{"compound": "Pb2ScTaO6 (lead scandium tantalate)", "space_group": "P4/mmm", "method": "DFT (PBE)", "remark": "doubtful", "effective mass of electrons [m_0]": 0.46}